Q: What does HISS give for H_i defect in amorphous In-Si-Zn oxide, cation ratio In:Si:Zn = 3:1:2 (Δμ = 0 relative to ½H2, EF = CBM, sample 2 with 145 atoms) (remark: a learned potential made the glass; not checked against measurements; includes a lasting rearrangement of the glass)?
A: The lowest formation energy over all sites for a hydroxyl next to two trapped electrons at charge -1 is -0.34 eV.

Q: What does r2SCAN give for H_i defect in amorphous In-Ga-Sn oxide, cation ratio In:Ga:Sn = 4:1:1 (Δμ = 0 relative to ½H2, EF = CBM, sample 5 with 155 atoms) (remark: a learned potential made the glass; not checked against measurements)?
A: The defect formation energy at the lowest-energy site, q = +1 is -1.76 eV and the defect formation energy at the lowest-energy site (q = -1, only the hydride counted for q = -1) is 1.51 eV.